| compound | system | method | remark | distance of closest approach (at 30 eV) [Å] |
|---|---|---|---|---|
| free pair of neutral scandium and lanthanum atoms | lowest-energy electronic solution found, head-on encounter, energy as ECM | scalar-relativistic CCSD(T) | not checked against measurements; a point of its curve is missing; less sure, as one determinant describes the pair poorly | 1.445 |